{"compound": "MgGeTe3", "space_group": "Pm", "method": "DFT-HSE06", "calculated E_gap [eV]": 0.55}
{"compound": "Mg2Ti3SnO10", "space_group": "Cm", "method": "DFT (LDA)", "formation energy per atom [eV/atom]": -3.06}
{"compound": "titanium tribromide (TiBr3)", "system": "freestanding sheet", "method": "DFT-PBE", "highest spin magnetic moment among all atomic sites [μB]": 0.772}
{"compound": "TaWN2", "space_group": "Imm2", "method": "DFT-r2SCAN", "DOS within ~0.2 eV of E_F [states/eV per atom]": 0.347}
{"compound": "LuCu5", "space_group": "I-4m2", "system": "neutral missing Lu atom, biaxial ε_∥ = -2% on (001), 24 atoms/cell", "method": "DFT-PBEsol", "average outward relaxation of the first-neighbor shell around the defect [Å]": -0.043, "displacement d_max of the most displaced host atom [Å]": 0.060}
{"compound": "Ge3CSi12", "space_group": "Pm", "method": "DFT-PBE", "remark": "doubtful: it includes the strain energy of another functional's geometry", "ΔE_mix vs. R3m GeSi3 and R3m CSi3 [meV atom⁻¹]": 46.39}
{"compound": "Nb3VS4Se4", "system": "sheet", "method": "RPBE", "calculated E_gap [eV]": 0.00}
{"compound": "LaTiSi2", "space_group": "Pmn21", "system": "(100) surface, 7.5 Å film", "method": "DFT-PBEsol", "vacuum work function [eV]": 3.42}
{"compound": "ZrTa2C3", "space_group": "P-3m1", "system": "neutral missing C atom (next to 3 Ta and 3 Zr), 24-atom simulation cell, with respect to the elemental phases", "method": "DFT-r2SCAN", "ΔE_f [eV]": 1.37}
{"compound": "CoNiAl2", "space_group": "Pmma", "system": "(100) surface, 4.0 Å thick film", "method": "BLYP", "remark": "doubtful: it includes the strain energy of another functional's geometry", "surface energy σ [J m⁻²]": 1.33}
{"compound": "Pt2NiCu9", "space_group": "P4/mmm", "method": "DFT-PBEsol", "a [Å]": 3.643, "c lattice constant [Å]": 10.79}
{"compound": "TiTaC2", "space_group": "P4/mmm", "system": "(110) surface, 13.3 Å film", "method": "optB88-vdW", "calculated E_gap [eV]": 0.00}
{"compound": "1T-chromium ditelluride", "space_group": "P-3m1", "system": "freestanding sheet, 1L", "method": "r²SCAN+rVV10", "DOS within ~0.2 eV of E_F [states/eV per atom]": 0.409, "near-E_F spin polarization [%]": 50.38, "highest spin magnetic moment among all atomic sites [μB]": 3.043}
{"compound": "potassium fluoride (KF)", "space_group": "Fm-3m", "method": "PBE+D3(BJ)", "calculated E_gap [eV]": 6.29, "observed": "band gap 10.7 eV (rocksalt)"}
{"compound": "ε-indium monoselenide", "space_group": "P-6m2", "system": "neutral H interstitial, biaxial ε_∥ = -2% on (0001), 32 atoms/cell", "method": "PBE+D3(BJ)", "displacement d_max of the most displaced host atom [Å]": 0.501}
{"compound": "rutile tungsten dioxide", "space_group": "P42/mnm", "system": "(001) surface, 5.3 Å thick film", "method": "DFT (LDA)", "calculated E_gap [eV]": 0.00}